CrRh₅ [Cmmm, orthorhombic] by r²SCAN+rVV10 -> density of electronic states g(E) within roughly 0.2 eV on either side of the Fermi level 0.973 states/eV per atom, electron spin polarization in an energy window around EF 21.56 %, maximum local spin moment 2.679 Bohr magnetons
Sc₃Se₂S [Immm, orthorhombic], (100) surface plane, thickness t = 9.4 Å by DFT-HSE06 -> density of electronic states g(E) within roughly 0.2 eV on either side of the Fermi level 0.473 states/eV per atom
NbCu2 [I4/mmm], (110) surface, 9.6 Å film by BEEF-vdW -> density of electronic states g(E) within roughly 0.2 eV on either side of the Fermi level 0.749 states/eV per atom
Sc₃Sb₂S [P3̄m1, trigonal], (101̄0) surface plane, thickness t = 13.6 Å by HSEsol+SOC -> density of electronic states g(E) within roughly 0.2 eV on either side of the Fermi level 0.298 states/eV per atom
ZrNb₂CN₂ [P3̄m1, trigonal], (101̄0) surface plane, thickness t = 10.9 Å by optB88-vdW -> density of electronic states g(E) within roughly 0.2 eV on either side of the Fermi level 0.393 states/eV per atom
GaSnBi, thin (110)-oriented layer, about 12 Å thick, with aluminum in place of the outermost gallium by DFT-r2SCAN (remark: doubtful) -> density of electronic states g(E) within roughly 0.2 eV on either side of the Fermi level 0.456 states/eV per atom
Ta₃MoN₄ [P2/m, monoclinic], (110) surface plane, thickness t = 10.0 Å by DFT-PBEsol -> density of electronic states g(E) within roughly 0.2 eV on either side of the Fermi level 0.398 states/eV per atom
Co2ZnAl3 [P4/mmm], (110) surface, 4.0 Å film by DFT-PBEsol (remark: doubtful) -> density of electronic states g(E) within roughly 0.2 eV on either side of the Fermi level 0.774 states/eV per atom, electron spin polarization in an energy window around EF -33.97 %
BaZn₂AlSn [I4mm, tetragonal] by HSE12+SOC -> density of electronic states g(E) within roughly 0.2 eV on either side of the Fermi level 0.278 states/eV per atom
monoclinic V6C5 [C2/m], (110) surface, 12.5 Å film by DFT-PBEsol -> density of electronic states g(E) within roughly 0.2 eV on either side of the Fermi level 0.597 states/eV per atom
Ni₅Al [P6̄2m, hexagonal] by DFT-r2SCAN -> density of electronic states g(E) within roughly 0.2 eV on either side of the Fermi level 1.088 states/eV per atom, electron spin polarization in an energy window around EF -58.20 %, maximum local spin moment 0.513 Bohr magnetons
Co3Ga2Ge2 [Immm], (100) surface, 3.9 Å film by DFT-PBEsol -> density of electronic states g(E) within roughly 0.2 eV on either side of the Fermi level 0.788 states/eV per atom
Zr₂NbPd [P4/mmm, tetragonal] by v2-sregTM -> density of electronic states g(E) within roughly 0.2 eV on either side of the Fermi level 0.823 states/eV per atom, average Fermi velocity 3.657 10⁵ m/s
LiUN₂ [I4₁/amd, tetragonal], (001) surface plane, thickness t = 8.3 Å by TASK -> density of electronic states g(E) within roughly 0.2 eV on either side of the Fermi level 0.456 states/eV per atom, electron spin polarization in an energy window around EF 100 %, maximum local spin moment 1.198 Bohr magnetons
FePt2Au [P4/mmm], (110) surface, 7.8 Å film by DFT (LDA) -> density of electronic states g(E) within roughly 0.2 eV on either side of the Fermi level 0.891 states/eV per atom, electron spin polarization in an energy window around EF -31.17 %, maximum local spin moment 3.025 Bohr magnetons
BaMgAuGa₂ [Imm2, orthorhombic] by HISS+SOC -> density of electronic states g(E) within roughly 0.2 eV on either side of the Fermi level 0.394 states/eV per atom